Simulation summary

At the HSE06 hybrid DFT level, a sheet of Sc2BiSbTe6 in Pm (1 layer) shows a computed smallest direct gap of 1.592 eV.
According to HSE06 hybrid DFT, a (11-20) film of HgZn2S3 (about 8 Å thick (on the ordered crystal's own axes)) has a computed smallest direct gap of 2.694 eV.
According to HISS, a (100)-oriented surface of rubidium gold oxide (Rb$_5$Au$_3$O$_2$) in Pbam, no. 55 (11.0-Å-thick slab) has a computed smallest direct gap of 2.148 eV.
According to HISS, CuBaPS$_4$(100) surface in I-4, no. 82 (6.8-Å-thick slab) has a computed smallest direct gap of 4.163 eV.
At the HSE06 hybrid DFT level, the (010) surface of Te in P212121 (4.2 Å film) shows a computed smallest direct gap of 1.444 eV. Measurements on bulk Te (P3121) find a band gap of 0.33 eV (298 K).
According to HSE06 hybrid DFT, a (11-20)-oriented surface of potassium lead tin arsenide (K$_2$PbSnAs$_2$) in P3m1, no. 156 (8.4-Å-thick slab) has a computed smallest direct gap of 1.186 eV.
At the HSE06 hybrid DFT level, the (10-10) surface of Rb2LiRhBr6 in P-3m1 (12.6 Å film) shows a computed smallest direct gap of 3.129 eV.
At the HISS level, the (010) surface of CdHgSe2 in Cm (6.5 Å film) shows a computed smallest direct gap of 2.113 eV.